* hexagonal ScRu3B2 (space group P6/mmm, #191): HSE volume 12.4 Å³/atom
* tetragonal NiIn2 (space group I4/mcm, #140): GGA-PBEsol bulk modulus 91 GPa
* orthorhombic Sr2Ta2O7 (space group Cmcm, #63), [100]–[001] shear strain: +2.25%: GGA-PBEsol mean electronic relative permittivity 4.519, long-wavelength refractive index (mean over directions) 2.126
* Y2IrAgC (space group P4/mmm): r²SCAN lattice constant a 5.018 Å, lattice constant c 3.847 Å, density 8.399 g/cm³, mean distance to the nearest neighbour 2.405 Å, mean distance from Ag to its 22 nearest neighbours 3.612 Å
* La2AuZn (space group Pm): MACE-MPA-0 (machine-learned potential) (remark: doubtful; without LO-TO splitting) top optical phonon 126 cm-1
* rhombohedral CaZn2WO6 (space group R3, #146): GGA-PBEsol hole mass (harmonic mean over directions) 1.951 m_e, shear modulus (Hill average) 59.34 GPa, Young's modulus (Hill average) 155.6 GPa, elastic constant C11 237.7 GPa, elastic constant C12 107.9 GPa
* orthorhombic NbTiMo4 (space group Cmm2, #35): GGA-PBEsol phonon-limited resistivity at 300 K 13.3 μΩ cm
* trigonal Zn6SeTe5 (space group P3m1, #156): GGA-PBEsol (remark: without LO-TO splitting) top optical phonon 221 cm-1
* monoclinic PbFe2I6 (space group C2/m, #12): PBEsol0 largest spin moment on one atom 3.675 μB
* cubic GaP2 (space group Pa-3, #205): LDA (remark: doubtful) density of states within about 0.4 eV of the Fermi level 0.429 states/eV per atom
* SnSi3 (space group P3m1), +0.75% biaxial strain in the (0001) plane: HSE (remark: doubtful) calculated band gap 0.59 eV
* rhombohedral ZnSnSSe (space group R-3m, #166): r²SCAN density of states within about 0.2 eV of the Fermi level 0.071 states/eV per atom
* rhombohedral CaInSCl (space group R3m, #160): r2SCAN+rVV10 (remark: without LO-TO splitting) top optical phonon 269 cm-1
* ZrTiPd (space group P4/nmm), -1.6% biaxial strain in the (001) plane: GGA-PBEsol lowest optical phonon at the zone centre (negative if imaginary) 84.42 cm⁻¹
* Mg2Au3Sb (space group P-3m1): HSE volume 19.4 Å³/atom
* tetragonal NbRu4Zn2Ge (space group P4/mmm, #123): r²SCAN phonon-limited resistivity at 300 K 18.9 μΩ cm
* Mo3AsP2 (space group P-6m2), on the lattice of Ta3AsP2: r²SCAN resistivity times mean free path, ρλ (along c) 10.23 10⁻¹⁶ Ω m²
* WC-type MoN: LDA (remark: without LO-TO splitting) top optical phonon 521 cm-1
* rhombohedral Sc2CS (space group R3m, #160), +2% (0001) biaxial strain: GGA-PBEsol volume 15.4 Å³/atom
* Zr3N4 (space group R-3m), +1.6% biaxial strain in the (0001) plane, other dimensions held: r²SCAN energy relative to the unstrained cell 10.74 meV/atom, mean in-plane stress, positive in tension 8.775 GPa
* cubic Na3AgBr3I (space group Pm-3m, #221): HSE volume 28.0 Å³/atom
* tetragonal Na2ZnSnS4 (space group I-42m, #121): GGA-PBEsol hole mass (harmonic mean over directions) 1.555 m_e, shear modulus (Hill average) 7.89 GPa, Young's modulus (Hill average) 22.21 GPa, elastic constant C11 46.10 GPa, elastic constant C12 41.69 GPa, elastic constant C13 29.48 GPa
* monoclinic Sn2Pt2S4TeSe3 (space group Cm, #8): r2SCAN+D3(BJ) energy of formation -0.50 eV/atom
* tetragonal CoPd3 (space group P4/mmm, #123), +2% (001) biaxial strain: SOGGA lowest optical phonon at the zone centre (negative if imaginary) 121.4 cm⁻¹